Compound, Symmetry, Theory, Result
ZnMnF4, "P21/c, No. 14", r²SCAN+U, mean spins with what they induce (Mn) 5 μB
V2AtBr5, "C2, No. 5", r²SCAN+U+rVV10, energy of formation -0.9 eV/atom
MgRhAs, P4/nmm, r²SCAN, energy of formation -0.6 eV/atom
C11H13Cl2N3O8, "P21, No. 4", r²SCAN+rVV10, electron mass (along a) 6.7 m_e; electron mass (along b) 28 m_e